## *CH3OH → *CH3O + *H on CH2CHCHCH2*-precovered Ru(0001), 2.0 CH2CHCHCH2* nm⁻², simulation cell of 1.02 nm² in the surface plane
r2SCAN+rVV10//rev-vdW-DF2 results
remark: the same calculation in rev-vdW-DF2 missed its lab check on clean surfaces' barriers
forward activation barrier from the adsorbed reactant: 0.54 eV
reverse activation energy relative to the separately adsorbed products: 1.19 eV

## the reaction N2H4* → 2 NH2* on Ir(211) precovered with 9.1 NH per nm², 1.09 nm² cell
rev-vdW-DF2 results
remark: this method missed its lab check on clean surfaces' barriers; the barrier may be too high, as the path starts above the reactants' lowest state; the saddle has no imaginary mode on a rigid slab; the layer rearranges into a higher form than its reference, and a lower one may exist; the barrier may be too low, as DFT didn't follow the whole path
forward activation barrier from the adsorbed reactant: 1.03 eV
ΔETS relative to the clean surface (gas-phase reference for both): 1.68 eV

## reaction Rh(C2H4)2(acac)* → Rh(C2H4)2* + acac* on Rh(111) precovered with 6.4 CH3 per nm², 1.57 nm² cell, acac: acetylacetonate
rev-vdW-DF2 results
remark: this method missed its lab check on clean surfaces' barriers; the barrier may be too high, as the path starts above the reactants' lowest state; the saddle is mainly another motion than the bond's breaking
forward activation barrier from the adsorbed reactant: 1.67 eV
ETS relative to the gas-phase reactant: 0.76 eV

## Mo(C6H6)2* → Mo(cyclo[CCHCHCHCHCH])(C6H6)* + H* on CO-precovered Mo(321) (6.6 CO/nm²), simulation cell of 1.67 nm² in the surface plane
optB88-vdW//rev-vdW-DF2 results
remark: the same calculation in rev-vdW-DF2 missed its lab check on clean surfaces' barriers; a bond is so stretched that an adsorbate may be little more than its pieces
forward activation barrier from the adsorbed reactant: 0.85 eV

## Al(N(CH3)2)(acac)* → Al(acac)* + N(CH3)2* on the Al/Ru-terminated RuAl(110) surface, acac: acetylacetonate
RPBE//rev-vdW-DF2 results
forward activation barrier from the adsorbed reactant: 1.08 eV